{"formula": "NaAuBr2", "sg": "R-3m", "case": "at 2 GPa", "xc": "DFT (r2SCAN)", "lattice constant a [Å]": 4.189, "lattice constant c [Å]": 18.82, "density [g/cm³]": 6.615, "mean distance to the nearest neighbour [Å]": 2.872, "shortest distance from Na to its first shell of neighbours [Å]": 2.905, "longest distance from Na to its first shell of neighbours [Å]": 2.905}